compound, system, method, remark, "segregation energy from the fifth atomic layer to the top atomic layer, with that site's H gone to the gas as ½ H2 (negative if favourable) [eV]"
H-terminated 4H-SiC(000-1), "neutral S atom on C's site, simulation cell of area 0.98 nm²", r2SCAN+rVV10, "this method missed its lab check; a state is metallic, and so sensitive to the k-mesh", -2.40